3C-silicon carbide, O substituting for C adjacent to a vacant Si site, 3C polytype, charge +1, spin 3/2, about C3v symmetry, nucleus: C with 4 Si at 1.88 to 1.89 Å, 2.92 Å from the atom with the most spin, mean of 6 alike / PBEsol on HSE06 geometries (remark: a state with opposed spins is lower; not HSE06's ground state) / isotropic ¹³C hyperfine coupling a: 4.91 MHz / axial ¹³C hyperfine coupling b (A∥ = a + 2b): 1.73 MHz / net spin on the atom (in its Voronoi cell): 0.048 electrons